Q: What does DFT (r2SCAN) give for ordered Sr<sub>0.5</sub>Ca<sub>0.5</sub>HfN<sub>2</sub> in No. 99 ((001) in-plane biaxial strain of +1.6%, no out-of-plane cell relaxation)?
A: The average nearest-neighbor distance is 2.144 Å, the minimum first-shell distance around Hf is 1.992 Å and the longest Hf–neighbour distance in the first coordination sphere is 2.171 Å.

Q: What does r2SCAN+rVV10 give for GeIBr<sub>2</sub> in No. 12?
A: The E<sub>f</sub> is -0.77 eV atom⁻¹.

Q: What does DFT (PBEsol) give for YNiC2 in Amm2 (remark: without LO-TO splitting)?
A: The top zone-centre optical mode is 1358 cm^-1.

Task: estimate the DFT (PBEsol) result for NiRu<sub>2</sub> in No. 164 (using the NiCu<sub>2</sub> cell parameters).
Answer: ρλ figure of merit for basal-plane transport 3.546 10⁻¹⁶ Ω m² and c-axis resistivity–mean free path product 4.524 10⁻¹⁶ Ω m²

Q: What does rSCAN give for CsSrAlI6 in P312?
A: The atomic volume is 51.5 Å³ per atom.

Task: estimate the AM05 result for CsCuS in No. 63.
Answer: average electron effective mass 0.81 m_0

Q: What does MS-B86bl give for PbB<sub>2</sub>HfSe<sub>6</sub> in No. 148?
A: The average electron effective mass is 0.39 m_0.

Q: What does PET-OMat-S (machine-learned potential) give for Al<sub>3</sub>AsSb<sub>2</sub> in No. 44?
A: The K<sub>0</sub> is 54 GPa.

Task: estimate the DFT (r2SCAN) result for FrScO<sub>2</sub> in No. 194.
Answer: ε<sub>s</sub> 33.0

Q: What does hybrid DFT (HSE06) give for K<sub>3</sub>AgBr<sub>2</sub> in No. 139?
A: The atomic volume is 39.5 Å³ per atom.

Task: estimate the r2SCAN-L result for Mg<sub>2</sub>TeH<sub>2</sub> in No. 139.
Answer: E<sub>f</sub> -0.35 eV atom⁻¹

Task: estimate the rSCAN result for CaWF6 in Fm-3m.
Answer: calculated band gap 0.00 eV

Task: estimate the DFT-LDA result for ZnAsI in No. 63.
Answer: calculated band gap 0.00 eV

Task: estimate the hybrid DFT (HSE06) result for SrMgO<sub>2</sub> in No. 129.
Answer: ρ 4.367 g/cm^3, average nearest-neighbor distance 2.106 Å, a-axis lattice constant 3.817 Å and average Sr-site bond length (14 nearest neighbors) 2.993 Å

Task: estimate the DFT-LDA result for CoTeI in No. 59 (uniaxially strained by +1.6% along [100]).
Answer: atomic volume 25.2 Å³ per atom

Q: What does DFT (r2SCAN) give for Ti<sub>3</sub>MoIr<sub>2</sub> in No. 65 (biaxial ε<sub>∥</sub> = -0.5%, (001) plane) (remark: without LO-TO splitting)?
A: The top zone-centre optical mode is 299 cm^-1.